Compound  Symmetry  System  Theory  Remark  Result
the gas-phase dissociation WF5(OEt) → WF5 + OEt  -  -  B2GP-PLYP-D3(BJ)//ωB97X-D3(BJ)  not checked against measurements; a structure keeps a stray imaginary mode  bond dissociation energy at 0 K 4.11 eV
a-InGaZnO (In:Ga:Zn = 3:1:2)  -  O atom (of a hydroxyl; neighbours Zn at 1.99 Å (which has 4 O), In at 2.16 Å (6 O), Ga at 2.30 Å (5 O); H at 0.973 Å; 0.97 Å from the defect) at interstitial H (charge +1; as a hydroxyl; nearest metals Zn at 2.5 Å, In at 2.7 Å, Ga at 2.8 Å, Ga at 3.0 Å and In at 3.1 Å)  LAK on r²SCAN geometries  such values missed their lab check; a learned potential made the glass; the structure isn't a minimum in HSE06  quadrupole coupling C_Q of ¹⁷O -6.18 MHz; field-gradient asymmetry η 0.49
h-boron nitride  -  O in an interstitial position (O_i), best-case growth conditions for incorporation, μ_O = -3.11 eV with the elemental standard state as zero  r²SCAN+rVV10 with HSE06 band edges  a lower state may be missing; not checked against measurements  formation energy with Fermi level at valence band top (charge 0) 4.76 eV; formation energy with Fermi level at valence band top (charge -1) 7.12 eV; formation energy with Fermi level at valence band top (charge -2) 9.96 eV; formation energy with Fermi level in mid gap 4.37 eV
sinoite (disilicon dinitride oxide)  -  O–H defect pair (O_N–H_i), charge -1, spin 1/2, about C1 symmetry, nucleus: H with 1 Si at 1.47 Å, part of the defect, 2.75 Å from the atom with the most spin  r²SCAN on HSE06 geometries  this charge is never the stable one  isotropic ¹H hyperfine coupling a 66.4 MHz; axial ¹H hyperfine coupling b (A∥ = a + 2b) 3.91 MHz; net spin on the atom (in its Voronoi cell) 0.083 electrons
cubic PtAl  #198  freestanding NW (wire axis ∥ [111], D = 0.75 nm), modeled as a periodic Al13Pt13 cell of 26 atoms  PBEsol on rescaled r²SCAN geometries  partly reconstructed from the ideal cut  density of states at the Fermi level 0.393 states/(eV atom)
non-crystalline InGaZnO4  -  H atom (neighbours Ga at 1.61 Å (which has 3 O), Zn at 2.02 Å (2 O); nearest O at 2.74 and 2.76 Å) at an O vacancy holding one H (charge -1; as H on metal; the missing O was bonded to 1 Ga and 2 Zn; nearest metals Ga at 1.7 Å, Zn at 1.9 Å, Zn at 2.1 Å, Ga at 3.2 Å and Ga at 3.6 Å)  HSE06 on r²SCAN geometries  such values missed their lab check, which had only other elements; a learned potential made the glass; it may ionize in a larger cell; metals trap two of the electrons, and in HSE06 such forms are almost never as stable as charge +1  quadrupole coupling C_Q of ²H 0.062 MHz; field-gradient asymmetry η 0.17
a parallel bilayer of MoS2 in AbA BcB stacking  -  at -1% biaxial strain, sites lettered from the bottom, anions in capitals  rev-vdW-DF2 with spin-orbit coupling  not checked against measurements  splitting of the top two valence bands at K 64 meV; mean electrostatic potential at the upper layer's atoms minus the lower's -56.9 mV
gas-phase ion-pair formation e⁻ + Co(OMe) → Co⁺ + OCH3⁻ + e⁻  -  -  B2GP-PLYP-D3(BJ)//ωB97X-D3(BJ)  not checked against measurements; a ground state's spin is unsure  thermochemical threshold energy at 0 K 8.50 eV
amorphous TiO2 with 4.1 OH/nm²  -  reaction O-H* + Hf(NMe2)4 → O-Hf(NMe2)3* + HNMe2 (Hf(NMe2)4 = tetrakis(dimethylamido)hafnium) at a full inhibitor layer of (dimethylamino)trimethylsilane (bound by SiMe3(NMe2) + H* → SiC3H9* + C2H7N; 3.4 per nm²), less one molecule per cell,, A = 1.46 nm² per cell  optB88-vdW//r²SCAN+rVV10  not checked against measurements; one patch of a glass that a learned potential made  transition-state energy (relative to the separated reactants) -1.11 eV; activation barrier (from the adsorbed state) 0.05 eV; shift of the transition-state energy by the inhibitor (inhibited less uninhibited surface, each at its best site) 1.06 eV; reaction energy (from the separated reactants to the adsorbed products) -2.29 eV; reaction energy (from the separated reactants to the separated products) -1.53 eV
a-InGaZnO (In:Ga:Zn = 2:3:1)  -  H atom (neighbours Ga at 1.53 Å (which has 3 O), Ga at 2.10 Å (5 O); nearest O at 2.30 and 2.45 Å) at an O vacancy holding one H (charge -1; as H on metal; the missing O was bonded to 1 In, 2 Ga and 1 Zn; nearest metals Zn at 1.5 Å, Ga at 1.8 Å, Ga at 2.1 Å, Zn at 2.6 Å and In at 3.6 Å)  HSE06 on r²SCAN geometries  such values missed their lab check, which had only other elements; a learned potential made the glass; metals trap two of the electrons, and in HSE06 such forms are almost never as stable as charge +1  quadrupole coupling C_Q of ²H 0.090 MHz; field-gradient asymmetry η 0.24
diamond cubic Si  Fd-3m  Ge on Si's site next to interstitial Fe, charge +1, spin 3/2, about Cs symmetry, nucleus: Ge with 4 Si at 2.39 to 2.43 Å and 1 Fe at 2.83 Å, part of the defect, 2.83 Å from the atom with the most spin  r²SCAN on HSE06 geometries  -  net spin on the atom (in its Voronoi cell) -0.018 electrons
gallium-doped 4H-SiC (P6_3mc) containing 1.0×10²¹ cm⁻³ of substitutional Ga_C (2.08% of that sublattice)  -  ordered array of neutral impurities on hexagonal (h) sites, 4 nearest-neighbor Si, pure host's r2SCAN lattice, local symmetry 3m, spin-orbit coupling neglected  r2SCAN meta-GGA  not checked against measurements; another form is close in energy, and other methods may prefer it; one dopant per cell can't show mixed charge states  number of free carriers per dopant in the host's bands 0.00
cubic Al3Sc (scandium trialuminide)  #221  I at a vacancy trap on the Sc sublattice, I coordinated by 3 Sc and 9 Al, one Al displaced from its lattice site onto the Sc sublattice  r²SCAN+rVV10 on rescaled r²SCAN geometries  not checked against measurements; the small cell strains the interstitial, raising its energy  binding energy of interstitial I to the vacancy (positive if they attract, without zero-point energy) 2.54 eV; binding energy of interstitial I to the vacancy (positive if they attract, with zero-point energy from r2SCAN) 2.54 eV
w-AlN:(Mg,O) with Mg substituting 4.17% of cations and O substituting 4.17% of anions  -  no applied stress, one quasirandom Al46Mg2N46O2 supercell, single-domain homogeneous reversal by way of the h-BN-type structure  r²SCAN+rVV10  this method missed its lab check; real films switch at far lower fields  intrinsic coercive field from the path's steepest slope (forward) 29.0 MV/cm; intrinsic coercive field from the path's steepest slope (backward) 29.0 MV/cm
bare (0001)-oriented ruthenium surface  -  Cl atom (bonded to Ta, and to 2 Ru of the surface; one of 2 alike) of intact adsorbed TaCl5, 0.99 nm⁻² coverage  r²SCAN ΔSCF on r²SCAN+rVV10 geometries  its lab check passed, but had no case like this  core-level Cl 2p3/2 binding energy (from the Fermi level, calibrated to one measured line) 198.94 eV
a-InGaZnO (In:Ga:Zn = 1:1:4)  -  In atom (bonded to 5 O at 2.09 to 2.19 Å), quenched sample no. 4, free of defects  r²SCAN with semicore states  such values missed their lab check, which had only other elements; a learned potential made the glass  quadrupole coupling C_Q of ¹¹⁵In 340 MHz
the aqueous oxidation of the Ge-H bond of GeH3-H by HO2⁻  -  3 further explicit waters, etchant at 1 mol/L, one-step oxidation  ωB97M-V/SMD//B3LYP-D4  this method missed its lab check; probably too high, as this functional overestimates saddles with a long O-O bond  Gibbs energy of the transition state relative to the separated reactants (Ge-O forms, H-O forms, Ge-H breaks, O-O breaks and H transfer, 25 °C) 139.6 kJ/mol
monoclinic (P21/c) HfO2 with Sn on 25% of the cation sites  -  stress-free, one quasi-random Hf24Sn8O64 cell  DFT (PBEsol)  not checked against measurements  mean optical permittivity 4.94
Nb–O bond cleavage in NbO(OH)2-ONbO(OH)2 (a cluster model of Nb2O5) by HF in aqueous solution  -  1 M etchant, 3 more waters treated explicitly, bond from the metal to the incoming group forms first  LC-ωPBE-D3(BJ)/SMD//B3LYP-D4  this method missed its lab check; the change with temperature is unreliable; a lower path may exist; the metal has fewer neighbors than in many solids, so may react far more easily than its film; the metal may hold too few waters; ωB97M-V's barriers on metals are below measured ones; forms with a further bridge, which can be much lower, were left out  log10 of the Eyring rate per bond in s⁻¹ (80 °C, 1 mol/L of etchant) 1.7
amorphous HfO2 with 6.7 OH per nm²  -  etch step *Hf + *OH + HF(g) → *Hf-F + H2O(g) (HF turning OH into H2O), 1.19 nm² cell  ωB97M-V//r²SCAN+rVV10  not checked against measurements; one patch of a glass that a learned potential made; other bonds change too  activation barrier (from an intermediate) 0.29 eV; transition-state energy (relative to the separated reactants) -0.70 eV; reverse barrier (from the adsorbed products) 0.79 eV
hydroxylated α-Al2O3(0001), with 15.3 bridging OH per nm²  -  band of the Al-O stretch of OH bonded to two Al (mixed with the motion of the slab's own bonds; one mode per cell) at the reacting site after the step O-H* + SiMe3Cl → O-SiMe3* + HCl, 1.4 nm² cell  r²SCAN+rVV10  the product may have lower forms  mean length of the stretching bonds 1.805 Å; Cartesian force constant between the bond's two atoms (along the bond) 11.2 eV/Å²
bare (111)-oriented copper surface  -  surface Cu atom (bonded to 9 Cu, and to P of the adsorbate; 0.1 Å below the adsorbate-free surface's top heavy atom; one of 2 alike) beside reacted PCl3 (split into P (on Cu) and 3 × Cl (on Cu)), 1.14 nm⁻² coverage  RPBE ΔSCF on r²SCAN+rVV10 geometries  its lab check passed, but had no case like this; other products may be lower  core-level Cu 2p3/2 binding energy (from the Fermi level, calibrated to one measured line) 933.01 eV; core-level Cu 2p3/2 binding-energy shift (relative to the substrate's own line) 0.20 eV
aqueous-phase ligand substitution [Sr(H2O)9]²⁺ + H2PO4⁻ → [Sr(H2PO4)(H2O)7]⁺ + 2 H2O  -  ligand, in any protonation state: phosphate  PBE0-D3(BJ)/SMD//B3LYP-D4 with 12 explicit outer waters  the same calculation in ωB97M-V/SMD missed its lab check; the method's mean absolute error on like measurements is 2.2 log units  log10 of the binding constant at 25 °C 1.1
Ti(CH3CH(CH3)O) adsorbed on Al-terminated γ-TiAl(110)  -  -  optB88-vdW//rev-vdW-DF2  the same calculation in rev-vdW-DF2 missed its lab check  formation energy (against Ti(s), CH4(g), H2O(g) and H2(g)) 0.41 eV